DFT results

Sc2CoSiP4 [P-6m2] by PBEsol => E_form -0.22 eV atom⁻¹
YTaS2 [R-3m] by PET-OMAD-S (machine-learned potential) => E_form -1.25 eV atom⁻¹
LaScGaN3 [P3m1] by PET-OMat-S (machine-learned potential) => E_form -0.96 eV atom⁻¹
Sc2ZnSiO6 [P-6m2] by RPBE (remark: doubtful: it includes the strain energy of another functional's geometry) => E_form -2.53 eV atom⁻¹
TiSiC2 [R3m] by PBE => E_form -0.12 eV atom⁻¹
Sr3Co2Ga6 [Immm] by PBE => E_form -0.34 eV atom⁻¹
RuNiSi [F-43m] by PBE => E_form 0.07 eV atom⁻¹
TiTa [P-6m2] by PET-MAD-S 1.6 (machine-learned potential) => E_form 0.12 eV atom⁻¹
AlBP2 [P-6m2] by PET-MAD-S 1.6+D3(BJ) (machine-learned potential) => E_form 0.38 eV atom⁻¹
Cs2RbV2F9 [P63/mmc] by PBE+U => E_form -3.20 eV atom⁻¹
MnRhNiGe [F-43m] by PBEsol => E_form -0.26 eV atom⁻¹
Sn3CdO4 [C2/m] by LDA (remark: doubtful: it includes the strain energy of another functional's geometry) => E_form -1.29 eV atom⁻¹
NbTaCSi [P4/mmm] by PBE => E_form 0.06 eV atom⁻¹
TaAs [I4_1md] by SCAN (remark: doubtful: it includes the strain energy of another functional's geometry) => E_form -0.58 eV atom⁻¹
Ta4NbCr3C4 [Pm] by PBEsol => E_form -0.38 eV atom⁻¹
Rb3TaNb2O9 [Cm] by PBEsol => E_form -2.61 eV atom⁻¹